Calculated properties

* VCrMnSi [F-43m]: DFT-r2SCAN free-carrier plasma energy without interband screening 3.02 eV, lowest plasmon frequency 21.31 eV, absorptance averaged over the solar spectrum in the opaque limit 49 %, T_vis of a 10 nm film 15 %, ⟨ε_2^inter⟩ (800–2500 nm) 13